Computed values

Within HSE06 ΔSCF on r2SCAN geometries, a Ga atom (neighbours O at 1.83, 1.86 and 1.93 Å; H at 1.59 Å; nearest metal Ga at 3.12 Å; 1.59 Å from the defect) at an O vacancy holding one H (charge +1; as H on metal; the missing O was bonded to 2 In, 1 Ga and 1 Zn; nearest metals Ga at 1.8 Å, Zn at 2.2 Å, In at 2.6 Å, In at 2.8 Å and Ga at 3.3 Å) in InGaZnO₄ quenched into the amorphous state at 270 K ps⁻¹ (remark: not checked against measurements; a learned potential made the glass; without the cell's charged background, about 0.2 eV higher per unit of positive charge) is found to have a XPS chemical shift ΔEb of the Ga 2p level relative to its mean in the defect-free film of 0.19 eV.